DFT results

* (10-10) CrTl2NaCl6 surface [#164], 6.0-Å-thick slab: r2SCAN ionization potential (IP) 6.5 eV
* (001) CuSrS2 surface [#63], 9.0-Å-thick slab: TM ionization potential (IP) 4.8 eV
* GaInSeTe [#186], isolated sheet, 3 ML: r2SCAN+rVV10 (remark: doubtful) ionization potential (IP) 5.9 eV
* (100) BiIrS surface [#29], 6.1-Å-thick slab: HISS+SOC ionization potential (IP) 4.9 eV
* (11-20) InHgPSe surface [#160], 6.3-Å-thick slab: r2SCAN+SOC ionization potential (IP) 5.6 eV
* (100) Al2InSb3 surface [#5], 13.3-Å-thick slab: HSE12 ionization potential (IP) 5.2 eV
* Sn2SSe [#26], isolated sheet, 3 ML: LDA (remark: doubtful) ionization potential (IP) 4.7 eV
* Ge2Si3 [C2/c], (001) surface, 6.2 Å film, hydrogen-capped: r2SCAN ionization potential (IP) 5.3 eV